Calculated properties

Hf1 O8 P2 Sr1 (C2/m, monoclinic) | HSE06 | calculated smallest direct gap 6.63 eV
Mo2 Nb1 Ti2 (R-3m, rhombohedral) | r2SCAN | ΔHf -0.11 eV atom⁻¹
Al2 Ti1 Zn1 (P4/mmm, tetragonal) | r2SCAN | mass density 4.62 g/cm³ | formation energy with respect to competing phases -13 meV per atom | E_coh 3.76 eV atom⁻¹ | N(EF) 0.30 per eV per atom
Al4 Ru1 (P-42₁c, tetragonal), (113) facet | r2SCAN | surface energy σ 1.52 J/m2
Bi1 Hf2 (I4/mmm, tetragonal) | r2SCAN | net magnetization 0.00 μB/atom
Ge1 Hf3 O12 Sr4 (P-1, triclinic), (1-10) facet | r2SCAN | surface energy σ 1.29 J/m2
Sc3Se2S2 (Cmmm) | r2SCAN | mass density 4.02 g/cm³ | formation energy with respect to competing phases 8 meV per atom | E_coh 5.38 eV atom⁻¹ | N(EF) 0.27 per eV per atom
F7 K3 Mg2 (I4/mmm, tetragonal) | r2SCAN+rVV10 | bulk modulus 65 GPa
As1 Cr1 (P6₃/mmc, hexagonal), (10-12) facet | r2SCAN | surface energy σ 1.21 J/m2
TlO(OH) (Pmn21) | DD-RSH-CAM with spin-orbit coupling | calculated band gap 1.66 eV
Be1 Cd3 Se4 (I-42m, tetragonal) | HISS | band gap calculated with HISS 2.47 eV | calculated HISS minimum direct gap minus fundamental gap 0.00 eV
Cd2 Cu1 Ga1 S4 (I-4, tetragonal) | r2SCAN | high-frequency dielectric constant ε∞ (r2SCAN) 6.58
Cu16 Ge8 Hg7 Pb1 S32 (Cm, monoclinic) | r2SCANh | V/N 20.1 Å³/atom
Mo1 Zn7 (Fm-3m, cubic) | revTPSS | ΔHf -0.02 eV atom⁻¹
Ta5N6 (P63/mcm), (10-12) surface | r2SCAN | surface energy σ 2.11 J/m2
K2SiN2 (Ibam) | HSE06 | calculated band gap 3.23 eV
Ca3 Ge1 N3 (R-3, rhombohedral) | r2SCAN | electron DOS mass 0.91 mₑ | DOS effective mass md* for holes 3.18 mₑ | smallest splitting between the lowest and next conduction bands near the conduction band minimum 2.12 eV | lightest principal electron mass 0.73 mₑ | maximum directional electron effective mass 1.38 mₑ | energy of the lowest opposite-spin conduction state above the conduction band minimum 0.00 eV
B1 La1 N2 (P-1, triclinic) | r2SCAN+rVV10 | ΔHf -1.62 eV atom⁻¹
As1 Ga4 Sb3 (P-43m, cubic), (110) facet | r2SCAN+rVV10 | EA (semi-local DFT) 4.52 eV | ionization potential (semilocal DFT) 4.68 eV
Ni1 O4 Ta1 (P2/c, monoclinic) | r2SCAN | mass density 8.17 g/cm³ | formation energy with respect to competing phases 65 meV per atom | E_coh 6.18 eV atom⁻¹
Ba2 O6 Sr1 Te1 (R-3, rhombohedral) | HSE06 | optical dielectric constant 3.49 | lowest zone-centre optical mode frequency 36 cm-1 | highest Γ-point phonon frequency including LO–TO splitting 741 cm-1
Ni3O4 (Cmmm), (201) surface, slab: large | RPBE | *H₂O adsorption energy ΔE from RPBE -0.36 eV | *NH₃ adsorption energy ΔE from RPBE -0.65 eV | H₂O adsorption energy minus NH₃ adsorption energy using the RPBE functional 0.293 eV
Cd1 S1 Se1 Zn1 (R3m, rhombohedral) | r2SCAN | net magnetization 0.00 μB/atom
Rh3 Sn5 Y2 (Cmc2₁, orthorhombic), neutral vacancy on the yttrium sublattice (V_Y) | PBEsol | change in total supercell magnetisation on introducing a vacancy 0.00 Bohr magnetons